First-principles data

When In4PNSb2 (space group R3m, No. 160) is calculated with HSE06, the enthalpy of formation is 0.10 eV/atom.
We ran HSE12s on LaLiSTe (space group R-3m, No. 166) (+0.75% biaxial strain in the (10-10) plane) and found that its calculated band gap is 2.81 eV.
When In2GaAl3N6 (space group P3m1, No. 156) is calculated with PET-OMat-S (machine-learned potential), the enthalpy of formation is -0.71 eV/atom.
We ran GGA-PBEsol on WAlSe4 (space group Cmmm) and found that its mean atomic volume is 21.8 A^3/atom.
We ran HSE06 on AgCd2AlS4 (space group I-42m, No. 121) and found that its calculated band gap is 2.48 eV.
We ran LDA on CaCuSiGe2 (space group I4mm, No. 107) (remark: doubtful: it includes the strain energy of another functional's geometry) and found that its enthalpy of formation is -0.34 eV/atom.
We ran GGA-PBEsol on CaNiBN (space group P4/nmm, No. 129) and found that its enthalpy of formation is -0.95 eV/atom.
When HfAu4Zn3 (space group P4/mmm) is calculated with HSE06, the calculated band gap is 0.00 eV.
We ran HSE06 on Sr2P2O7 (space group C2/m, No. 12) and found that its calculated band gap is 6.74 eV.
We ran evGW0@r2SCAN on Al2Tl2SSe3 (space group P3m1, No. 156) (-1% biaxial strain in the (0001) plane) and found that its calculated band gap is 0.40 eV.
We ran PET-OMat-S (machine-learned potential) on V6RhGa (space group Pm-3, No. 200) and found that its mean atomic volume is 13.7 A^3/atom.
We ran GGA-PBEsol on FeMo2Mn (space group F-43m, No. 216) and found that its magnetic moment is 0.77 μ_B/atom.